Computed values

formula & symmetry & case & method & result \\
\hline
monoclinic Ba1 N3 W1 & C2/m, #12 & (010) face, 7.7 Å thick film & r2SCAN+D3(BJ)+SOC & ionization potential 2.90 eV \\
6R-tantalum diselenide & - & substitutional N on the Se site (N$_{\mathrm{Se}}$) (site 3 of 4), 1 out of 16 & r2SCAN+D3(BJ) & substitution energy 0.80 eV \\